Computed values

1. Ti6IrBi (Pm-3): DFT-PBEsol Poisson's ratio (Hill) 0.341, longitudinal wave speed c$_{L}$ in a polycrystal 4.980 km/s, S-wave velocity of the polycrystalline material 2.446 km/s, elastic Debye temperature θ$_{D}$ 321.4 K
2. Ag$_{4}$Se$_{3}$ (I4$_{1}$/amd): DFT-HSE06 density of electronic states g(E) within roughly 0.4 eV on either side of the Fermi level 0.338 states/eV per atom